Ru5Cu in P-62m, No. 189, using the Ru5Pt cell parameters
functional: r²SCAN
density of states within about 0.2 eV of the Fermi level: 0.890 states/eV per atom
Drude plasma energy (mean over directions): 4.175 eV
Drude plasma energy (in the basal plane): 4.073 eV
Drude plasma energy (along c): 4.370 eV
resistivity times mean free path, ρλ (mean over directions): 10.37 10⁻¹⁶ Ω m²
resistivity times mean free path, ρλ (in the basal plane): 11.01 10⁻¹⁶ Ω m²

ordered Ge0.3Si0.7 in R3m, No. 160, (0001) biaxial strain, ε = -0.75%
functional: Tersoff (force field)
volume: 20.5 Å³/atom

Li3YSc2S3Te3 in P31m, No. 157, (10-10) biaxial strain, ε = +1.6%
functional: HSE
computed band gap: 1.92 eV

PtGe2 in Pnnm, No. 58, (001) biaxial strain, ε = -1%
functional: GGA-PBEsol
density of states within about 0.2 eV of the Fermi level: 0.376 states/eV per atom
energy relative to the unstrained cell: 3.084 meV/atom
mean in-plane stress, positive in tension: -2.606 GPa

Al4SiGe3P4 in Cm
functional: HSE
computed band gap: 1.32 eV

NbMo3Ru4 in P-6m2, No. 187
functional: vdW-DF-C09
density of states within about 0.2 eV of the Fermi level: 0.961 states/eV per atom

Zr2TiSb in P4/mmm
functional: SCAN+rVV10
density of states within about 0.2 eV of the Fermi level: 1.037 states/eV per atom
mean Fermi velocity: 3.379 10⁵ m/s

TiTe in Pnma
functional: r²SCAN
density of states within about 0.4 eV of the Fermi level: 0.688 states/eV per atom
highest zone-centre vibration of the computed cell: 250.0 cm⁻¹

Ti2GeSi3 in P4/mmm, on the lattice of W2GeSi3
functional: BEEF-vdW
density of states within about 0.4 eV of the Fermi level: 0.872 states/eV per atom

NaScIn2Cl6 in R3, No. 146
functional: optB88-vdW
remark: doubtful
volume: 26.4 Å³/atom

TiIrAl4 in Cmmm, No. 65
functional: SevenNet-l3i5 (machine-learned potential)
shear modulus (Hill average): 44.54 GPa
Young's modulus (Hill average): 117.3 GPa
Poisson's ratio (Hill average): 0.317
longitudinal speed of sound in a polycrystal: 5.587 km/s
transverse speed of sound in a polycrystal: 2.893 km/s
elastic Debye temperature: 367.2 K

chalcopyrite MgSiAs2
functional: vdW-DF3-opt2
energy of formation: -0.31 eV/atom

MgCdSi2P4 in I-4, No. 82
functional: PET-OMat-S+D3(BJ) (machine-learned potential)
volume: 20.6 Å³/atom

HgAl4As4Se in R3m, No. 160
functional: PET-OMat-S (machine-learned potential)
lowest optical phonon at the zone centre (negative if imaginary): 27.97 cm⁻¹

NaLuAs2O7 in C2, No. 5
functional: DD-RSH-CAM
computed band gap: 8.20 eV

Si5GeS12 in C2
functional: r²SCAN
highest zone-centre vibration of the computed cell: 599.5 cm⁻¹
energy of mixing from GeS2 and SiS2 in the Fdd2 structure: -1.647 meV/atom